[DFT-r2SCAN] La3CrS6 (space group Pnnm, #58): inverse absorption coefficient α⁻¹ at 30.4 nm from time-dependent density functional theory = 59.8 nm, inverse absorption coefficient α⁻¹ at 58.4 nm from time-dependent density functional theory = 10.8 nm, R(30.4 nm) from TDDFT = 0.73 %, R(58.4 nm) from TDDFT = 7.8 %
[DFT-r2SCAN] WN2 (space group Fd-3m, #227), (100) surface plane (remark: may be polar): surface energy per unit area = 2.16 J/m^2
[derived from AMSET without the carriers' screening of phonons (r²SCAN's bands fitted to HSE06's, with spin-orbit coupling), and from the phonons' Boltzmann equation (r²SCAN+rVV10)] Au3TaTe4 (space group P-43m, #215), temperature: 300: ZT_max (p-type, T = 600 K, κ_ph scaled from 300 K) = 1.03
[DFT-PBEsol] ScNbN2 (space group R-3m, #166): tensile modulus = 416 GPa
[HSEsol] Ga3P4H3 (space group Cmc21): total magnetic moment per atom = 0.00 Bohr magnetons per atom
[DFT-r2SCAN] Nd2MgSnO6 (space group P21/c, #14): electronic part of the relative permittivity at the r²SCAN level = 4.11
[DFT-r2SCAN] LiTi2CO2 (space group P-3m1, #164): shear modulus = 117 GPa, tensile modulus = 285 GPa
[DFT-r2SCAN] TaVO5 (space group P4/n, #85): electronic part of the relative permittivity at the r²SCAN level = 5.05
[an optimally tuned hybrid (PBE-based)] CdZn3Te4 (space group I-42m, #121): tuned SR EXX fraction = 34.1 %, quadratic spread of the Wannier function used to tune the functional = 3.69 Å²
[DFT-r2SCAN] Tl4PbBi3 (space group I4/mcm, #140): total magnetic moment per atom = 0.00 Bohr magnetons per atom
[DFT-r2SCAN] Ta2CP (space group P63/mmc, #194): shear modulus = 154 GPa, tensile modulus = 383 GPa
[r²SCAN+U] CuNi4O5 (space group Cmcm): saturation magnetisation μ_0M_s = 0.00 T, energy advantage of parallel spin alignment over the best alternative arrangement = -103 meV per magnetic atom
[phonons alone in PBEsol, at 300 K] Sc3N2 (space group P-3m1, #164): electronic mean free path ℓ at room temperature = 12.4 nm
[DFT-r2SCAN] GaAl2C (space group P3m1): density = 3.74 g/cm3, energy above the lowest-energy combination of other phases = 184 meV atom⁻¹, energy of cohesion = 4.35 eV/atom, DOS at E_F = 0.31 per eV per atom
[DFT-r2SCAN] Cu6Zn6Al (space group Fmm2, #42), (100) surface plane: surface energy per unit area = 1.44 J/m^2
[DFT-r2SCAN] inverse trirutile V2WO6: density = 6.69 g/cm3, energy above the lowest-energy combination of other phases = -20 meV atom⁻¹, energy of cohesion = 6.36 eV/atom; vs experiment: density = 6.64 g/cm³ (trirutile, powder, X-ray density)